Computed values

crystal, symmetry, case, functional, remark, result
polar orthorhombic (Pca21) Hf0.5Zr0.5O2 with Sc on 18.8% of the cation sites and compensating vacancies on 4.69% of the O sites, -, "stress-free, one quasi-random Hf13Zr13Sc6O61 cell, single domain, axis 1 the long one and 3 along the polarization as counted from fluorite", r²SCAN+rVV10, not checked against measurements; the polar phase is strongly distorted; a more distorted form of the stress-free polar phase is lower; functionals disagree widely, piezoelectric constant e33 0.10 C/m²
bixbyite indium oxide, Ia-3, "molybdenum–carbon defect pair (MoIn–CO), charge +3, C1 symmetry, local vibrational mode: the 2nd highest of 2", RPBE at r²SCAN's lattice, "its lab check passed, but had no case like this", harmonic wavenumber 668 cm-1
aqueous cleavage of the Si-O bond of SiF3-OAs(OH)2 (a cluster model of arsenic-doped oxide) by water (helped by H3PO4), -, "3 additional explicit water molecules, 1 M etchant, associative mechanism", ωB97M-V/SMD//B3LYP-D4, this method missed its lab check, "Gibbs energy of the third intermediate relative to the separated reactants (adduct, 25 °C) 26.1 kJ/mol; Gibbs energy of the product complex relative to the separated reactants (25 °C) 32.8 kJ/mol"
zincite (zinc oxide), -, "oxygen interstitial (O(i)), charge +1, spin 1/2, about C1 symmetry, nucleus: O with 4 Zn at 1.93 to 1.98 Å, 2.86 Å from the atom with the most spin", PBEsol on HSE06 geometries, -, isotropic ¹⁷O hyperfine coupling a -5.28 MHz; axial ¹⁷O hyperfine coupling b (A∥ = a + 2b) -5.07 MHz; quadrupole coupling eQVzz/h of ¹⁷O -0.82 MHz; net spin on the atom (in its Voronoi cell) 0.030 electrons
OH adlayer on Si-terminated MnP-type RhSi(011) (b < a < c), -, supercell area of 1.58 nm², rev-vdW-DF2, the surface itself rearranges; lies above a mixture of thinner and denser layers in rev-vdW-DF2, work function (12.6 per nm²) 5.13 eV; mean Bader charge per adsorbate (12.6 per nm²) -0.73 e
reaction Ir(MeCp)(cod)(g) + 14 HCOOH(g) → Ir(s) + 28 CO(g) + 47/2 H2(g), -, "cod: 1,5-cyclooctadiene", ωB97M-V with measured sublimation enthalpies, this method missed its lab check, reaction enthalpy at 298 K 22.46 eV
gas-phase dissociative electron attachment e⁻ + C3H6 → allyl + H⁻, -, "parent molecule: propene, allyl: allyl radical", CCSD(T)//ωB97X-D3(BJ), not checked against measurements, thermochemical threshold energy at 0 K 3.00 eV
a-InGaZnO4 (cooling rate 3 K/ps), -, "O atom (bonded to 2 Ga and 1 Zn at 1.83 to 2.00 Å), pristine, quenched model 1", r²SCAN with semicore states, such values missed their lab check; a learned potential made the glass, quadrupole coupling C_Q of ¹⁷O 5.13 MHz
OH-terminated α-cristobalite SiO2(101) bearing 4.9 single Si–OH groups per square nanometer, -, "Hf atom (in C12H29HfO4; bonded to 4 O, and to 2 O of the surface) of reacted Hf(OiPr)4 (turned into C12H29HfO4 (with H from the slab, on O)), surface coverage 0.61 nm⁻²", r²SCAN ΔSCF on r²SCAN+rVV10 geometries, not checked against measurements; other products may be lower; less sure for a transition metal in a compound, core-level Hf 4f7/2 binding-energy shift (relative to Hf bonded to 4 O in gaseous Hf(OiPr)4) 0.22 eV; initial-state part of the Hf 4f7/2 shift (relative to Hf bonded to 4 O in gaseous Hf(OiPr)4) 0.85 eV; final-state (screening) part of the Hf 4f7/2 shift (relative to Hf bonded to 4 O in gaseous Hf(OiPr)4) -0.63 eV
amorphous In-Zn oxide (In:Zn = 1:3), -, "Zn atom (bonded to 5 O; to 4 O without the defect; 3.52 Å from the defect) at an O vacancy (charge 0; the missing O was bonded to 1 In and 3 Zn; nearest metals Zn at 1.7 Å, In at 1.9 Å, Zn at 2.1 Å, Zn at 2.4 Å and Zn at 3.2 Å)", LAK on r²SCAN geometries, such values missed their lab check; a learned potential made the glass; it may ionize in a larger cell, quadrupole coupling C_Q of ⁶⁷Zn 22.8 MHz
MgO (magnesium oxide), Fm-3m, hafnium on the magnesium site (HfMg), DD-RSH-CAM, -, emission width at 300 K (hole capture at charge +1) 0.80 eV
"freestanding (11-20)-oriented film of wurtzite AlN (P63mc, 8 cation layers thick)", -, clean surface, one-shot HSE06 on r²SCAN+rVV10 orbitals and geometries, this method missed its lab check; the k-mesh can miss a band edge, "ionisation energy (from the bulk band edge, mean of both faces) 6.81 eV"
C-type yttrium oxide, -, "hydrogen–nitrogen defect pair (H(i)–N(O)), charge 0, atom: N with 1 H at 1.03 Å, 4 Y at 2.31 to 2.39 Å and 1 O at 2.96 Å, part of the defect", HSE06 ΔSCF on r²SCAN geometries, such values missed their lab check, core-level N 1s binding-energy shift (relative to N on O's site at charge -1) 2.16 eV
Cr adatom on free-standing monolayer 2H-MoSe2, -, -, r²SCAN+rVV10, such values missed their lab check, transition level above valence band (+1/0) 0.88 eV; transition level below conduction band (+1/0) 0.69 eV; transition level relative to the vacuum level (+1/0) -4.70 eV
"reaction Pt(OAc)(g) + e⁻ → Pt(g) + OAc⁺(g, rearranged) + 2e⁻", -, -, ωB97M-V//ωB97X-D3(BJ), not checked against measurements; a ground state's spin is unsure, thermochemical threshold energy at 0 K 10.68 eV
2×1-reconstructed Si(100) slab with both atoms of every dimer singly H-terminated, -, "Hf atom (in C9H17HfN2; bonded to 2 N and 5 C, and to Si of the surface) of the adsorbed product of the step Si-H* + HfCp(NMe2)3 → Si-Hf(C5H5)(NMe2)2* + HNMe2, surface coverage 0.85 nm⁻²", HSE06 ΔSCF on r²SCAN+rVV10 geometries, "its lab check passed, but had no case like this; its calibration, in a metal, may not carry over; the product may have lower forms; less sure for a transition metal in a compound", "core-level Hf 4f7/2 binding energy (from the vacuum level of the adsorbate-free surface, calibrated to one measured line) 20.25 eV"
SiCl2I* dissociation to SiClI* + Cl* on Ni-terminated δ-Ni2Si(100) (cell axes ordered b < a < c), -, -, RPBE//rev-vdW-DF2, a bond is so stretched that an adsorbate may be little more than its pieces, activation barrier from the adsorbed reactant 0.27 eV
Si2N2O glass, -, "reaction Si-O + H2O → Si-OH + H-O of one molecule with one Si-O bond, for a single Si–O bond of 1.64 Å chosen as representative, the attacked Si having 1 O and 3 N nearest neighbours and the leaving O having 2 Si subtending 128°, molecule adjacent prior to reaction", r²SCAN+rVV10, a learned potential made the glass, distance from the attacked Si to the leaving O 1.63 Å; distance from the attacked Si to the molecule's O 3.19 Å; distance from the molecule's O to the transferred H 0.97 Å; distance from the leaving O to the transferred H 2.24 Å
gaseous Co(NO)(SMe2), -, name: (dimethyl sulfide)(nitrosyl)cobalt, ωB97M-V//ωB97X-D3(BJ), not checked against measurements; spin-contaminated; a ground state's spin is unsure, adiabatic ionization energy 6.06 eV
bare Mo(110) versus β-Si3N4(0001) with 6.0 OH and 6.0 NH per nm², -, "initial uptake of MoCl5 after the inhibitor 3-hexyne (100 Pa; a full layer wherever it stays), 10 Pa precursor partial pressure", transition-state theory on r²SCAN+rVV10 (no better than guessing on published processes), "this method missed its lab check on sticking probabilities; first steps on ideal surfaces, not a film's selectivity; the limits are for a further step that takes 1 s or no time; the slab has a lower form; this approach missed its lab check on selectivity; uptake on Mo(110) is rough; uptake on hydroxylated Si3N4 may be too high", lower limit of log10 of the uptake rate on Mo(110) over that on hydroxylated Si3N4 (250 °C) 0.0; lower limit of log10 of the uptake rate on Mo(110) over that on hydroxylated Si3N4 (400 °C) 2.3; lower limit of log10 of the uptake rate on Mo(110) over that on hydroxylated Si3N4 (550 °C) -0.6; upper limit of log10 of the uptake rate on Mo(110) over that on hydroxylated Si3N4 (250 °C) 4.8; upper limit of log10 of the uptake rate on Mo(110) over that on hydroxylated Si3N4 (400 °C) 4.8; upper limit of log10 of the uptake rate on Mo(110) over that on hydroxylated Si3N4 (550 °C) 4.6
interstitial Ru in amorphous Ta2O5, -, "charge state q = 0, lowest-energy site per supercell, averaged over supercells", r²SCAN, not checked against measurements; a learned potential made the glass, solution energy (against bulk Ru) 2.50 eV; solution energy (against a free Ru atom) -3.77 eV
surface reaction SiCl* + H* → HCl* + Si* on the W(110) surface, -, -, RPBE//rev-vdW-DF2, not checked against measurements, reaction energy (each species adsorbed separately) 1.85 eV
MoSi2 (molybdenum disilicide), I4/mmm, "free-standing (001) slab, 0.39 nm thick,, 3 atomic layers, Si termination top and bottom, bulk-truncated d12(Si–Mo) = 1.29 Å, 300 K, I ∥ [010], site-projected within atomic spheres", r²SCAN, "the relaxation wasn't fully converged; magnetic here, unlike the bulk, perhaps spuriously; functionals differ widely on its moments", "share of the ballistic conductance (layer 1 from the top, Si) 14.0 %; share of the ballistic conductance (layer 2 from the top, Mo) 72.1 %"
Nb on Zr's site in free-standing monolayer ZrNCl (β), -, -, HSE06, -, most stable charge with Fermi level in mid gap 1 e; highest stable charge 1 e; lowest stable charge 0.00 e